First-principles data

Formula	Symmetry	Case	Method	Result
cesium potassium silicide CsKSi2	P23, cubic	V_K^×, at the K-rich extreme	r²SCAN	defect formation enthalpy ΔHf 1.19 eV
sodium aluminum telluride NaAlTe2	I4/mcm, tetragonal	H_i	r2SCAN+rVV10	binding energy of an extra hydrogen atom to the host lattice -1.49 eV; effective volume of one added hydrogen atom 46.5 Å³; change in the cell's net magnetic moment due to a single hydrogen interstitial 1 μ_B